Computed values

AuAgCs₂S₂ (P6̄m2), P6̄m2-type order, 50% pairs of dissimilar atoms / DFT-PBEsol / energy of formation -0.7 eV/atom
HgAg₂Yb₃Ge₃ (Cm) / DFT-PBEsol / energy of formation -0.6 eV/atom
InNaTe (Cmcm) / optB88-vdW (remark: doubtful: it includes the strain energy of another functional's geometry) / energy of formation -0.6 eV/atom
BiTh (Imma) / DFT-r2SCAN / energy of formation -0.4 eV/atom
AlZr₂O (P6₃/mmc) / r²SCAN+rVV10 / energy of formation -1.6 eV/atom
Ga₄NiCo₂Y (R3̄m) / SevenNet-l3i5 (machine-learned potential) / energy of formation -0.4 eV/atom
VIrSe4 (C2/m) / r²SCAN+rVV10 (remark: doubtful: it includes the strain energy of another functional's geometry) / energy of formation -0.5 eV/atom
Ni3Bi (I4/mmm) / RPA@r²SCAN / energy of formation 0.2 eV/atom
chalcopyrite LiInSe2 (I-42d) / DFT (LDA) (remark: doubtful: it includes the strain energy of another functional's geometry) / energy of formation -0.9 eV/atom
Ni3CuInBi (P3m1) / DFT-PBEsol / energy of formation 0.1 eV/atom
PbTa₅ (Cmmm) / PET-MAD-S 1.6 (machine-learned potential) / energy of formation 0.1 eV/atom
NiRu₂ (C2/m) / SevenNet-0 (machine-learned potential) / energy of formation 0.1 eV/atom
Cd7Se5Te2 (R3m) / WC (remark: doubtful: it includes the strain energy of another functional's geometry) / energy of formation -0.4 eV/atom
Ta₂GaScO₈ (Cm) / DFT-PBEsol / energy of formation -2.9 eV/atom
SnThSe₃ (P2₁/m) / MACE-MPA-0 (machine-learned potential) / energy of formation -1.2 eV/atom
CdN₄H₈Cl₂ (C2/m) / DFT-HSE06 / energy of formation -0.4 eV/atom
CuIrS₄ (Cmmm) / DFT-r2SCAN / energy of formation 0.0 eV/atom
CaGeSeO₆ (P312) / DFT-r2SCAN / energy of formation -1.8 eV/atom
La2NiAs (Pnma) / BEEF-vdW / energy of formation -0.9 eV/atom
Ta₂CaBaO₆ (P4/mmm) / r²SCAN+rVV10 (remark: doubtful: it includes the strain energy of another functional's geometry) / energy of formation -3.2 eV/atom
CoRhRu (P3m1) / PET-OMat-S (machine-learned potential) / energy of formation 0.1 eV/atom
Li₃Ag₂Au₄ (C2/m) / WC (remark: doubtful: it includes the strain energy of another functional's geometry) / energy of formation -0.3 eV/atom
Zr₄C₂PSe (P6̄m2) / BEEF-vdW / energy of formation -1.2 eV/atom
NiGe₂ (C2/m) / DFT-r2SCAN / energy of formation 0.0 eV/atom